DFT results

1. amorphous HfO2 film surface with an areal OH density of 6.7/nm², reaction O-H* + Hf(NEtMe)4 → O-Hf(NEtMe)3* + HNEtMe (Hf(NEtMe)4 = tetrakis(ethylmethylamido)hafnium) at a full inhibitor layer of aniline (bound by aniline + OH* → C6H6N* + H2O; 4.2 per nm²), less one molecule per cell,, 1.19 nm² supercell, gas pressure 10 Pa: transition-state theory on ωB97M-V//r²SCAN+rVV10 (remark: not checked against measurements; a surface atom is drawn up, over an unknown barrier; an unconfirmed saddle; crowded by its periodic images; one patch of a glass that a learned potential made; with estimated vibrations) log10 of the net rate per site in s⁻¹ at 150 °C, ignoring competing reactions -8.3, log10 of the net rate per site in s⁻¹ at 250 °C, ignoring competing reactions -7.6, log10 of the net rate per site in s⁻¹ at 350 °C, ignoring competing reactions -7.1
2. amorphous SiO2 film surface with an areal OH density of 4.1/nm², reaction C2F3O2* + H2O → CF3COOH + OH* at a full inhibitor layer of CF3COOH (bound by CF3COOH + OH* → C2O2F3* + H2O; 3.4 per nm²), 1.45 nm² supercell, gas pressure 10 Pa: transition-state theory on r²SCAN+rVV10 (remark: this method missed its lab check on layers' densities and losses; an unconfirmed saddle; one patch of a glass that a learned potential made; the loss may only thin the layer; the slab has a lower form; with estimated vibrations) log10 of the net rate per site in s⁻¹ at 150 °C, ignoring competing reactions 0.0, log10 of the net rate per site in s⁻¹ at 250 °C, ignoring competing reactions 0.6, log10 of the net rate per site in s⁻¹ at 350 °C, ignoring competing reactions 1.0, log10 of the net rate per site in s⁻¹ at 450 °C, ignoring competing reactions 1.4
3. bare W(110), reaction [C4H9S]* + Zr(NMe2)4 → NMe2* + [C4H9S]Zr(NMe2)3 (Zr(NMe2)4 = tetrakis(dimethylamido)zirconium) at a full inhibitor layer of butanethiol (bound by BuSH → C4H9S* + ½ H2; 6.1 per nm²), 1.48 nm² cell, gas at 10 Pa: transition-state theory on r²SCAN+rVV10 (remark: not checked against measurements; an inhibitor lifts off the surface, over an unknown barrier; from a constrained structure, not a true saddle; the final products' energy is unknown; with estimated vibrations) log10 of the net rate per site in s⁻¹ at 150 °C, ignoring competing reactions -95.1, log10 of the net rate per site in s⁻¹ at 250 °C, ignoring competing reactions -78.3, log10 of the net rate per site in s⁻¹ at 350 °C, ignoring competing reactions -66.9